DD-RSH-CAM run on CsPrS2 (space group R-3m), Cs on Pr's site (remark: 4f levels left out) finished: (0/-) CTL above the VBM = 0.80 eV, (0/-) CTL below the CBM = 2.92 eV, (-/2-) CTL above the VBM = 1.16 eV, (-/2-) CTL below the CBM = 2.56 eV
HSE06 hybrid DFT run on Ba2FeSbS5 (space group Pnma), (100) surface, ending in S over Sb, from the bulk band edges finished: IP = 6.30 eV
HSE06 hybrid DFT run on CdZnTe₂ (space group I-42d, #122), N replacing Te finished: (0/-) CTL above the VBM = 0.05 eV, (0/-) CTL below the CBM = 1.83 eV
HSE06 hybrid DFT run on Sn2(BF4)F3 (space group Pnma), (001) surface, ending in Sn over F, from the bulk band edges finished: IP = 7.18 eV